NH2-terminated α-cristobalite SiO2(101) at 4.9 NH2 nm⁻², etch step (*O)3SiF + HF(g) + HF(g) → (*O)2SiF2 + *OH + HF(g) (HF breaking the Si-O back bond, with a second HF as the proton's relay), 1.63 nm² cell
functional: HSE06-D3(BJ)//r2SCAN+rVV10
remark: r2SCAN+rVV10 missed its lab check on barriers; a better way to the gas may need less; the surface is metastable, as it has a lower form
maximum energy increase from any state to any later state along the reaction path, counting desorption: 1.57 eV

outward diffusion of B at the Si-terminated MnP-type RhSi(011) surface, axes b < a < c, 1.3 B atoms/nm², from its most stable site 2.15 to 4.3 Å deep to that up to 2.15 Å deep
functional: rev-vdW-DF2
remark: not checked against measurements
overall energy barrier without zero-point correction: 1.10 eV
ZPE correction to E_a: -0.01 eV
preexponential factor A at 300 °C: 5.8e+12 s⁻¹

S out-diffusion at the stepped Ir(211) surface, 1.4 S atoms/nm², from its most stable site up to 2.15 Å deep to that on the surface
functional: r2SCAN+rVV10 on rescaled rev-vdW-DF2 geometries
remark: not checked against measurements; a host atom moved far off its site; the saddle leads to a state with a displaced host atom
overall energy barrier without zero-point correction: 0.22 eV

fluorinated (10-10)-oriented wurtzite ZnO, fluorine areal density 11.9×10¹⁴ cm⁻², ligand transfer F* + Ga(NMe2)3 → NMe2* + GaF(NMe2)2, which hands NMe2 to a top Zn atom (originally bonded to 4 F and 1 O), 1.34 nm² cell
functional: RPBE//r2SCAN+rVV10
remark: r2SCAN+rVV10 missed its lab check on barriers; a higher saddle may lie on the way; a more strongly bound state lies off this path; the path was followed in a higher electronic state; the surface is metastable, as it has a lower form
highest overall barrier between any state and a later state, with the desorption step counted: 2.10 eV

H penetration into Ru(10-10), the most weakly bound atom of an adsorbed layer of 10.1 H atoms/nm² (7 per cell), with the others left on the surface, from its most stable site up to 2.15 Å deep to that 2.15 to 4.3 Å deep
functional: BEEF-vdW on rescaled rev-vdW-DF2 geometries
remark: not checked against measurements; the saddle leads to a state with another adatom moved
overall energy barrier without zero-point correction: 0.64 eV

(110) MgF2, ligand transfer F* + SiCl3(CH3) → Cl* + SiFCl2(CH3), which hands Cl to a top Mg atom (originally bonded to 5 F), 1.58 nm² cell
functional: ωB97M-V//r2SCAN+rVV10
remark: r2SCAN+rVV10 missed its lab check on barriers; a more strongly bound state lies off this path
highest overall barrier between any state and a later state, with the desorption step counted: 0.82 eV

hydroxylated β-Ga2O3(010) slab with a terminal OH density of 5.8 nm⁻² and a bridging OH density of 5.8 nm⁻², etch step *Ga + *OH + HBr(g) → *Ga-Br + H2O(g) (HBr turning OH into H2O), 1.37 nm² cell
functional: RPBE//r2SCAN+rVV10
remark: not checked against measurements; a barrierless path may exist; a better way to the gas may need less; a higher saddle may lie on the way; the saddle covers only a later part of the step
maximum energy increase from any state to any later state along the reaction path, counting desorption: 0.58 eV

inward diffusion of S at the Ti(0001) surface, 1.9 S atoms/nm², from its most stable site up to 2.15 Å deep to that 2.15 to 4.3 Å deep
functional: rev-vdW-DF2
remark: not checked against measurements; magnetic, but relaxed without spin
overall energy barrier without zero-point correction: 1.34 eV
ZPE correction to E_a: -0.01 eV
preexponential factor A at 300 °C: 5.3e+12 s⁻¹

hydroxylated monoclinic ZrO2(-111), with 2.3 terminal OH, 2.3 bridging OH and 2.3 H2O per nm², reaction O-H* + Ta(NMe2)5 → O-Ta(NMe2)4* + HNMe2 (first ligand exchange), 1.33 nm² cell
functional: r2SCAN+rVV10
remark: this method missed its lab check on barriers; the path ends above the lowest product, and the step's own rise may be far lower
energetic span δE, max(E_j − E_i) with state j after state i, desorption included: 0.73 eV

OH-covered bixbyite In2O3(111), bridging OH site density 3.4 per nm², reaction O-H* + Sn(tBu)(NMe2)3 → O-Sn(tBu)(NMe2)2* + HNMe2 (first ligand exchange), 1.78 nm² cell
functional: rev-vdW-DF2//r2SCAN+rVV10
remark: r2SCAN+rVV10 missed its lab check on barriers; the path ends above the lowest product, and the step's own rise may be far lower
energetic span δE, max(E_j − E_i) with state j after state i, desorption included: 0.68 eV

hydroxylated monoclinic HfO2(-111) with 2.3 terminal OH, 2.3 bridging OH and 2.3 H2O per nm², reaction O-H* + Zr(NMe2)4 → O-Zr(NMe2)3* + HNMe2 (first ligand exchange), 1.31 nm² cell
functional: RPBE//r2SCAN+rVV10
remark: r2SCAN+rVV10 missed its lab check on barriers; a barrierless path may exist; includes a rearrangement after desorption; other bonds change too
energetic span δE, max(E_j − E_i) with state j after state i, desorption included: 1.41 eV

(100) HfF4, ligand transfer F* + Sn(acac)2 → acac* + SnF(acac), which hands acac to a top Hf atom (originally bonded to 6 F), 1.52 nm² cell
functional: rev-vdW-DF2//r2SCAN+rVV10
remark: r2SCAN+rVV10 missed its lab check on barriers; a lower path may exist; a more strongly bound state lies off this path; no saddle was found
highest overall barrier between any state and a later state, with the desorption step counted: 0.46 eV

hydroxylated rutile SnO2(110), with 4.7 terminal OH and 4.7 bridging OH per nm², reaction O-H* + Ti(NMe2)4 → O-Ti(NMe2)3* + HNMe2 (first ligand exchange), 1.29 nm² cell
functional: RPBE//r2SCAN+rVV10
remark: r2SCAN+rVV10 missed its lab check on barriers; no saddle was found; sensitive to the slab's thickness; the barrier from the intact adsorbed state is unknown; the path ends above the lowest product, and the step's own rise may be far lower
energetic span δE, max(E_j − E_i) with state j after state i, desorption included: 0.53 eV

F penetration into TiSi(210) (Si/Ti termination), axes b < c < a, the most weakly bound atom of an adsorbed layer of 5.1 F atoms/nm² (5 per cell), with the others left on the surface, from its most stable site up to 2.15 Å deep to that 2.15 to 4.3 Å deep
functional: BEEF-vdW on rescaled rev-vdW-DF2 geometries
remark: not checked against measurements
overall energy barrier without zero-point correction: 1.52 eV

H penetration into Mo(111), the most weakly bound atom of an adsorbed layer of 9.7 H atoms/nm² (5 per cell), with the others left on the surface, from its most stable site up to 2.15 Å deep to that 2.15 to 4.3 Å deep
functional: r2SCAN+rVV10 on rescaled rev-vdW-DF2 geometries
remark: not checked against measurements
overall energy barrier without zero-point correction: 0.18 eV

amorphous Ta2O5 with 4.7 OH per nm², reaction O-Ta(NMe2)4* + H2O → O-Ta(NMe2)3(OH)* + HNMe2 (co-reactant's ligand exchange; following O-H* + Ta(NMe2)5 → O-Ta(NMe2)4* + HNMe2; the grafted Ta is bonded to one O and one OH of the surface), 1.27 nm² cell
functional: RPBE//r2SCAN+rVV10
remark: r2SCAN+rVV10 missed its lab check on barriers; a barrierless path may exist; one patch of a glass that a learned potential made; the path ends above the lowest product, and the step's own rise may be far lower
energetic span δE, max(E_j − E_i) with state j after state i, desorption included: 0.55 eV